Calculated properties

GdAu2In (Fm-3m) / r²SCAN / normalized volume derivative of the magnetic moment, (V/M)(dM/dV): 0.04 / hydrostatic bulk modulus: 97.1 GPa